Calculated properties

When hexagonal Ba₂Ag₂CSe in P-6m2 is calculated with TPSS (remark: doubtful), the density of states within about 0.2 eV of the Fermi level is 0.090 states/eV per atom.
We ran DFT (PBE) on TaNbSi in P3m1 and found that its density of states within about 0.2 eV of the Fermi level is 0.491 states/eV per atom, its mean Fermi velocity is 5.095 10⁵ m/s, its shear modulus (Hill average) is 38.54 GPa, its Young's modulus (Hill average) is 107.1 GPa, its elastic constant C11 is 205.8 GPa and its elastic constant C12 is 115.3 GPa.